Calculated properties

formula & case & method & remark & result \\
\hline
(0001)-oriented Ru with a (2×2) superstructure of hcp-bound O (one O per four surface Ru atoms) & reaction HfCp(NMe2)3 → Hf(NMe2)3* + C5H5* (HfCp(NMe2)3 = (cyclopentadienyl)tris(dimethylamido)hafnium), 1.01 nm² cell & RPBE//r²SCAN+rVV10 & r2SCAN+rVV10 missed its lab check on barriers; from a constrained structure, not a true saddle & E$_{TS}$ − E(separated reactants) 2.34 eV \\
SiOCH model surface of methylated a-SiO$_{2}$ (2.8 Si-CH$_{3}$/nm², 1.4 OH/nm²) & reaction O-[C3H9Si]* + Si(NCO)4 → O-Si(NCO)3* + [C3H9Si]NCO at a full inhibitor layer of (dimethylamino)trimethylsilane (bound by SiMe3(NMe2) + H* → SiC3H9* + C2H7N; 0.7 per nm²), 1.45 nm² cell, gas at 10 Pa & transition-state theory on rev-vdW-DF2//r²SCAN+rVV10 & not checked against measurements; one patch of a glass that a learned potential made; the slab may have a lower form; with estimated vibrations & base-10 logarithm of the unimolecular rate constant from the adsorbed state in s⁻¹ at 250 °C -11.1 \\
bare Cu(111) & reaction Ru(tmm)(CO)3 → Ru(tmm)(CO)2* + CO* (Ru(tmm)(CO)3 = tricarbonyl(trimethylenemethane)ruthenium) at a full inhibitor layer of p-toluidine (bound by toluidine → C7H8N* + ½ H2; 4.0 per nm²), 1.48 nm² cell, gas at 10 Pa & transition-state theory on optB88-vdW//r²SCAN+rVV10 & not checked against measurements; a surface atom is drawn up, over an unknown barrier; an unconfirmed saddle; the inhibitors move aside, over an unknown barrier; with estimated vibrations & Arrhenius activation energy of the surface reaction starting from the adsorbed state at 250 °C 1.78 eV; base-10 logarithm of the unimolecular rate constant from the adsorbed state in s⁻¹ at 250 °C -4.6; common logarithm of the rate coefficient for the reverse process (per second) at 250 °C 8.5; log10 of the one-way (forward) rate per site in s⁻¹ at 250 °C, with no reverse reaction -13.6 \\
clean (100)-oriented TiN surface & reaction [C4H9S]* + InMe3 → Me* + [C4H9S]InMe2 (InMe3 = trimethylindium) at a full inhibitor layer of butanethiol (bound by BuSH → C4H9S* + ½ H2; 5.6 per nm²), 1.78 nm² cell, gas at 10 Pa & transition-state theory on r²SCAN+rVV10 & not checked against measurements; from a constrained structure, not a true saddle; in the adsorbed product the ligand only bridges to the surface; its electronic state is in doubt; other bonds change too; the constraint may raise the top; the reference layer relaxed to a lower form; with estimated vibrations & log10 of the site-normalised net rate (s⁻¹) at 150 °C, parallel reactions not considered -20.4; log10 of the site-normalised net rate (s⁻¹) at 250 °C, parallel reactions not considered -16.7; log10 of the site-normalised net rate (s⁻¹) at 350 °C, parallel reactions not considered -14.2 \\
bare W(110) & reaction HfCl4 → HfCl3* + Cl* at a full inhibitor layer of pinacolborane (bound by HBpin → BC6H12O2* + ½ H2; 2.7 per nm²), 1.48 nm² cell, gas at 10 Pa & transition-state theory on r²SCAN+rVV10 & not checked against measurements; from a constrained structure, not a true saddle; the inhibitors move aside, over an unknown barrier; the top may be a constrained point on the way into the layer; with estimated vibrations & Arrhenius activation energy of the surface reaction starting from the adsorbed state at 250 °C 0.81 eV; log10 of the first-order pre-exponential factor for reaction of the adsorbed species in s⁻¹ at 250 °C 11.6; base-10 logarithm of the unimolecular rate constant from the adsorbed state in s⁻¹ at 250 °C 3.9; common logarithm of the rate coefficient for the reverse process (per second) at 250 °C 3.8; log10 of the one-way (forward) rate per site in s⁻¹ at 250 °C, with no reverse reaction -5.4 \\
amorphous HfO2 with 6.7 OH per nm² & reaction O-H* + Hf(NMe2)4 → O-Hf(NMe2)3* + HNMe2 (Hf(NMe2)4 = tetrakis(dimethylamido)hafnium) at a full inhibitor layer of benzoic acid (bound by PhCOOH + OH* → C7H5O2* + H2O; 5.0 per nm²), 1.19 nm² cell, gas at 10 Pa & transition-state theory on optB88-vdW//r²SCAN+rVV10 & not checked against measurements; from a constrained structure, not a true saddle; one patch of a glass that a learned potential made; with estimated vibrations & base-10 logarithm of the unimolecular rate constant from the adsorbed state in s⁻¹ at 250 °C -80.7 \\
clean Rh(111) & reaction Hf(NMe2)4 → C8H23HfN4* + H* (by C-H scission; Hf(NMe2)4 = tetrakis(dimethylamido)hafnium), 0.99 nm² cell & optB88-vdW//r²SCAN+rVV10 & not checked against measurements; its electronic state is in doubt; r2SCAN+rVV10's magnetism here may be an artefact & E(adsorbed products) − E(separated reactants) -3.56 eV \\
cobalt (0001) with 100% of its fcc hollows filled by adsorbed H & reaction MoCl5 → MoCl4* + Cl*, 0.84 nm² cell, gas at 10 Pa & transition-state theory on rev-vdW-DF2//r²SCAN+rVV10 & this method missed its lab check on sticking probabilities; a product has no bond to the surface, and might desorb; another reaction may be faster; the saddle may be that of another motion & common logarithm of the rate coefficient for the reverse process (per second) at 250 °C 11.4 \\
amorphous Al$_{2}$O$_{3}$ with 7.2 OH/nm² & reaction O-H* + MoCl5 → O-MoCl4* + HCl at a full inhibitor layer of benzoic acid (bound by PhCOOH + OH* → C7H5O2* + H2O; 4.5 per nm²), 1.11 nm² cell & optB88-vdW//r²SCAN+rVV10 & not checked against measurements; from a constrained structure, not a true saddle; one patch of a glass that a learned potential made; the slab has a lower form & E$_{TS}$ − E(separated reactants) 4.14 eV; E$_{TS}$ − E$_{IS}$, with the adsorbed state as initial state (IS) 4.82 eV; transition-state destabilization by the inhibitor (positive if raised), inhibited minus uninhibited surface at their respective best sites 5.37 eV \\
Si(100)-(2×1), with one OH and one H on each dimer, and every OH on the same side of the row & bis(cyclopentadienyl)ruthenium adsorbed, 1.18 nm² cell & r²SCAN+rVV10 & - & μ$_{cell}$(after adsorption) − μ$_{cell}$(before adsorption), positive for the positive end outward 0.38 e Å; ZPE correction to E$_{ads}$ 0.04 eV; adsorption entropy ΔS$_{ads}$ at 250 °C and 1 bar, harmonic approximation -165 J/(mol K) \\
amorphous WO$_{3}$ with 4.1 OH/nm² (model of the native oxide on W) & reaction C4H10O3P* + H2 → BuPO3H2 + H* at a full inhibitor layer of butylphosphonic acid (bound by BuPO3H2 + OH* → PC4H10O3* + H2O; 1.4 per nm²), 1.46 nm² cell, gas at 10 Pa & transition-state theory on rev-vdW-DF2//r²SCAN+rVV10 & r2SCAN+rVV10 missed its lab check on layers' densities and losses; a lower path may exist; one patch of a glass that a learned potential made & Arrhenius activation energy of the surface reaction starting from the adsorbed state at 250 °C 2.14 eV; base-10 logarithm of the unimolecular rate constant from the adsorbed state in s⁻¹ at 250 °C -10.1; common logarithm of the rate coefficient for the reverse process (per second) at 250 °C 6.7; lg of the reactive collision probability at the surface at 250 °C -23.5 \\
clean Mo(110) & reaction MoF6 → MoF4* + F* + F* at a full inhibitor layer of trimethoxy(propyl)silane (bound by Si(nPr)(OMe)3 → SiC5H13O2* + CH2O* + ½ H2; 2.0 per nm²), less one molecule per cell,, 1.54 nm² cell, gas at 10 Pa & transition-state theory on optB88-vdW//r²SCAN+rVV10 & not checked against measurements; an upper limit; its electronic state is in doubt; with estimated vibrations & log10 of the site-normalised net rate (s⁻¹) at 250 °C, parallel reactions not considered 4.2; log10 of the site-normalised net rate (s⁻¹) at 400 °C, parallel reactions not considered 4.1; log10 of the site-normalised net rate (s⁻¹) at 550 °C, parallel reactions not considered 4.1 \\
amorphous MoO$_{3}$ slab with a surface OH density of 4.1 per nm², modeling the native oxide on molybdenum & reaction O-H* + Ru(EtCp)(dmpd) → O-Ru(dmpd)* + EtCpH (Ru(EtCp)(dmpd) = (2,4-dimethylpentadienyl)(ethylcyclopentadienyl)ruthenium), 1.46 nm² cell & r²SCAN+rVV10 & this method missed its lab check on barriers; a spin crossing wasn't calculated; an approximate top, which may be no true saddle; its electronic state is in doubt; one patch of a glass that a learned potential made; the path was followed in a higher electronic state & E$_{TS}$ − E(separated reactants) -0.21 eV \\
β-Si3N4(0001) with 6.0 Si-H and 6.0 NH per nm² & reaction Si-H* + MoF6 → Si-F* + MoHF5, 1.50 nm² cell, gas at 10 Pa & transition-state theory on HSE06-D3(BJ)//r²SCAN+rVV10 & r2SCAN+rVV10 missed its lab check on sticking probabilities & common logarithm of the rate coefficient for the reverse process (per second) at 250 °C -0.8; lg of the reactive collision probability at the surface at 250 °C -8.7 \\